Crystal & Space group & Case & Theory & Result \\
\hline
Si$_3$N$_4$ & - & primary N recoil, beta-Si$_3$N$_4$ lattice, 182 atoms, 0 K, site with 3 Si nearest neighbours and on no triad axis, [-0.17 0.03 0.14 1] knock-on at 56° to an outgoing bond vector, extrapolating to pass 1.4 Å from a Si site after 1.0 Å, single run at recoil energy 20.6 eV & r2SCAN molecular dynamics & distance of the struck atom from its site (at 26.14 fs) 3.05 Å; distance of the struck atom from its site (at 39.57 fs) 3.83 Å; distance of the struck atom from its site (at 59.74 fs) 4.60 Å; distance of the struck atom from its site (at 87.72 fs) 4.78 Å; distance of the struck atom from its site (at 129.63 fs) 4.71 Å; distance of the struck atom from its site (at 195.42 fs) 4.17 Å \\
Si & Fd$\bar{3}$m, #227 & primary Si recoil, E$_{PKA}$ = 10.9 eV, single run, coordination 4 Si, 144-atom box, 0 K, recoil angle ≈3° to [$\bar{1}$$\bar{1}$$\bar{1}$] and 69° to a PKA-to-neighbor bond vector, impact parameter b = 2.0 Å for Si 4.0 Å ahead & r2SCAN molecular dynamics & distance of the struck atom from its site (at 3.92 fs) 0.34 Å; distance of the struck atom from its site (at 5.26 fs) 0.45 Å; distance of the struck atom from its site (at 8 fs) 0.67 Å; distance of the struck atom from its site (at 10.84 fs) 0.89 Å; distance of the struck atom from its site (at 16.87 fs) 1.34 Å; distance of the struck atom from its site (at 25.13 fs) 1.89 Å \\
SiC & F$\bar{4}$3m, #216 & primary C recoil, E$_{PKA}$ = 46.9 eV, single run, coordination 4 Si, 184-atom box, 0 K, recoil angle ≈3° to [$\bar{1}$$\bar{1}$$\bar{1}$] and 3° to a PKA-to-neighbor bond vector, impact parameter b = 0.1 Å for Si 1.9 Å ahead & r2SCAN molecular dynamics & distance of the struck atom from its site (at 2.46 fs) 0.65 Å; distance of the struck atom from its site (at 3.31 fs) 0.83 Å; distance of the struck atom from its site (at 4.78 fs) 0.98 Å; distance of the struck atom from its site (at 7.37 fs) 0.81 Å; distance of the struck atom from its site (at 11.27 fs) 0.39 Å; distance of the struck atom from its site (at 15.88 fs) 0.54 Å \\
Ge & Fd$\bar{3}$m, #227 & primary Ge recoil, struck atom bonded to 4 Ge, 13.1 eV transferred, single event, 144 atoms per cell, 0 K, initial momentum along [-1 -0.48 0.9], 16° off the direction to a bonded atom, Ge lying 2.4 Å downrange at a lateral offset of 0.7 Å & r2SCAN molecular dynamics & distance of the struck atom from its site (at 59.84 fs) 1.33 Å; distance of the struck atom from its site (at 91.49 fs) 1.56 Å; distance of the struck atom from its site (at 134.33 fs) 1.81 Å; distance of the struck atom from its site (at 201.83 fs) 1.63 Å; distance of the struck atom from its site (at 301.31 fs) 0.17 Å; distance of the struck atom from its site (at 443.45 fs) 0.73 Å \\
MgO & Fm-3m & recoiling O atom, bonded to 6 Mg, 184-atom cell at 0 K, kicked along [0.59 -0.85 -1], 46° from pointing at a bonded neighbour, on a line that passes 0.8 Å from the Mg atom 3.5 Å ahead, one trajectory after a recoil of 35.7 eV & r2SCAN molecular dynamics & distance of the struck atom from its site (at 27.68 fs) 2.99 Å; distance of the struck atom from its site (at 42.84 fs) 3.08 Å; distance of the struck atom from its site (at 62.86 fs) 3.09 Å; distance of the struck atom from its site (at 93.24 fs) 2.93 Å; distance of the struck atom from its site (at 139.22 fs) 3.08 Å; distance of the struck atom from its site (at 211.3 fs) 3.03 Å \\
AlN & P6$_3$mc, #186 & primary Al recoil, wurtzite structure, bonded to 4 N, 192-atom cell at 0 K, kicked along [-0.7 1 -0.3 0.12], 50° from pointing at a bonded neighbour, on a line that passes 0.8 Å from the Al atom 3.0 Å ahead, one trajectory after a recoil of 39.1 eV & r2SCAN molecular dynamics & distance of the struck atom from its site (at 35.9 fs) 3.29 Å; distance of the struck atom from its site (at 55.24 fs) 3.51 Å; distance of the struck atom from its site (at 82.25 fs) 3.66 Å; distance of the struck atom from its site (at 121.45 fs) 4.01 Å; distance of the struck atom from its site (at 182.73 fs) 4.08 Å; distance of the struck atom from its site (at 270.38 fs) 4.32 Å \\